Calculated properties

At the LAK with a full core hole on r2SCAN geometries level, an O atom (neighbours Ga at 1.87 Å (which has 4 O), Zn at 2.01 Å (4 O), In at 2.14 Å (5 O), In at 2.43 Å (5 O)) in reduced-density amorphous InGaZnO₄ (ρ = 5.53 g cm⁻³) (quenched, defect-free, sample ID 4, 1 eV broadening applied, energy calibrant: measured ZnO peak) (remark: such values missed their lab check; a learned potential made the glass) shows an oxygen K-edge XAS onset (0.25 Mb cross-section threshold) of 532.23 eV, an O K-edge absorption centroid position in the 528–548 eV window of 538.25 eV, a photon energy of the 1st of 3 absorption maxima at the oxygen K edge of 534.1 eV, an energy position of oxygen K-edge XANES peak 2 of 3 of 535.4 eV and an O K-edge photoabsorption peak location (no. 3 of 3) of 539.7 eV.